| formula | method | remark | κ_min (Cahill-Pohl, 300 K) [W/m-K] | Cahill–Pohl κ_min(T → ∞) [W/m-K] | speed of sound (longitudinal) [km s⁻¹] | vT [km s⁻¹] |
|---|---|---|---|---|---|---|
| carbon-hydrogen glass (73 at.% C and 27 at.% H, 2.692 g/cm3) | r²SCAN+rVV10 | a learned potential made the glass; the glass is under strong stress | 2.0 | 5.7 | 14.5 | 8.73 |
| silicon aluminum oxynitride glass (Si0.8Al0.2O0.797N0.735) | r²SCAN+rVV10 | a learned potential made the glass | 1.4 | 1.9 | 8.22 | 4.78 |
| Al0.88Ti0.12O1.56 glass | r²SCAN+rVV10 | a learned potential made the glass | 1.4 | 1.9 | 8.05 | 4.45 |
| Se0.6Ge0.24S0.16 glass | r²SCAN+rVV10 | a learned potential made the glass; its conductivities tend to be high | 0.25 | 0.25 | 2.12 | 1.17 |
| SiB3 glass (2.494 g/cm3) | r²SCAN+rVV10 | a learned potential made the glass | 1.7 | 2.8 | 10.8 | 6.53 |
| Ta0.5Ti0.5O2.25 glass | r²SCAN+rVV10 | a learned potential made the glass | 0.92 | 1.0 | 4.71 | 2.53 |
| zirconium hafnium oxide glass (Hf/(Zr+Hf) = 0.37) | r²SCAN+rVV10 | a learned potential made the glass | 1.0 | 1.1 | 5.37 | 2.77 |
| carbon-hydrogen glass (89 at.% C and 11 at.% H, 3.221 g/cm3) | r²SCAN+rVV10 | a learned potential made the glass; the glass is under strong stress | 1.8 | 6.6 | 16.5 | 10.5 |
| Ta0.62Si0.38O2.31 glass | r²SCAN+rVV10 | a learned potential made the glass | 0.77 | 0.82 | 4.04 | 2.34 |
| amorphous Ta48Hf40Si12 oxide | r²SCAN+rVV10 | a learned potential made the glass | 0.79 | 0.86 | 4.18 | 2.29 |
| Te0.83Ge0.17 glass | r²SCAN+rVV10 | a learned potential made the glass; its conductivities tend to be high | 0.23 | 0.23 | 2.14 | 1.16 |
| amorphous Si81Sr19 oxynitride with 56% N | r²SCAN+rVV10 | a learned potential made the glass | 1.2 | 1.5 | 6.95 | 4.03 |
| Si-N-C glass (26 at.% N and 8 at.% C, balance Si, 2.588 g/cm3) | r²SCAN+rVV10 | a learned potential made the glass | 1.3 | 1.7 | 8.48 | 5.02 |
| Se0.5Sb0.43Ag0.07 glass | r²SCAN+rVV10 | a learned potential made the glass; its conductivities tend to be high | 0.28 | 0.28 | 2.39 | 1.23 |
| Al0.52Lu0.21Hf0.18Si0.09O1.64 glass | r²SCAN+rVV10 | a learned potential made the glass | 1.0 | 1.2 | 5.49 | 2.94 |
| amorphous Sb28Te72 | r²SCAN+rVV10 | a learned potential made the glass; its conductivities tend to be high | 0.23 | 0.23 | 2.19 | 1.13 |
| amorphous C55H35Si10 at 2.283 g/cm³ | r²SCAN+rVV10 | a learned potential made the glass; the glass is under strong stress | 1.9 | 3.3 | 10.5 | 5.84 |
| Al0.59Ti0.29Zr0.12O1.71 glass | r²SCAN+rVV10 | a learned potential made the glass | 1.3 | 1.6 | 7.03 | 3.73 |
| Se0.66Te0.23Ge0.11 glass | r²SCAN+rVV10 | a learned potential made the glass; its conductivities tend to be high | 0.24 | 0.24 | 2.07 | 1.13 |
| Sn0.45Si0.29Ga0.26O1.87 glass | r²SCAN+rVV10 | a learned potential made the glass | 0.94 | 1.0 | 4.98 | 2.75 |
| Zr0.64Lu0.18La0.13Hf0.05O1.85 glass | r²SCAN+rVV10 | a learned potential made the glass | 0.91 | 1.0 | 5.06 | 2.64 |
| amorphous Ge45Sb18Se37 | r²SCAN+rVV10 | a learned potential made the glass; its conductivities tend to be high | 0.38 | 0.39 | 2.96 | 1.66 |
| InGaSnOx glass (In:Ga:Sn = 46:37:17) | r²SCAN+rVV10 | a learned potential made the glass | 0.92 | 1.0 | 4.93 | 2.52 |
| amorphous Si69Mg31 oxynitride with 64% N | r²SCAN+rVV10 | a learned potential made the glass | 1.5 | 2.0 | 8.55 | 4.88 |
| N-Si glass (48 at.% Si, balance N, 2.539 g/cm3) | r²SCAN+rVV10 | a learned potential made the glass | 1.4 | 2.0 | 9.05 | 5.45 |
| silicon aluminum oxynitride glass (Si0.6Al0.4O1.075N0.483) | r²SCAN+rVV10 | a learned potential made the glass | 1.4 | 1.8 | 8.01 | 4.53 |
| amorphous Ta63La37 oxide | r²SCAN+rVV10 | a learned potential made the glass | 0.73 | 0.78 | 4.08 | 2.10 |
| Ga0.29In0.29Sn0.29Zn0.13O1.58 glass | r²SCAN+rVV10 | a learned potential made the glass | 0.96 | 1.1 | 5.20 | 2.63 |
| Ge0.49Te0.32Se0.19 glass | r²SCAN+rVV10 | a learned potential made the glass; its conductivities tend to be high | 0.33 | 0.33 | 2.65 | 1.47 |
| amorphous Ta60Ba40 oxide | r²SCAN+rVV10 | a learned potential made the glass | 0.58 | 0.61 | 3.54 | 1.81 |
| amorphous La63Ti37 oxide | r²SCAN+rVV10 | a learned potential made the glass | 0.81 | 0.89 | 4.76 | 2.44 |
| amorphous Sn71Zn22Ga7 oxide | r²SCAN+rVV10 | a learned potential made the glass | 0.97 | 1.1 | 5.23 | 2.72 |